[r2SCAN] Sr2GeO4 (space group P-3m1), (11-20) surface: surface energy = 0.84 J/m2
[r2SCAN+D4] SiTe (space group Pnma), (110) surface: surface energy = 0.20 J/m2
[r2SCAN] (100) C16 NiZr2 surface (space group I4/mcm, tetragonal), spin polarization neglected: surface energy = 1.97 J/m2
[r2SCAN] Sr3Hf2O7 (space group Ccce), (010) surface: surface energy = 0.81 J/m2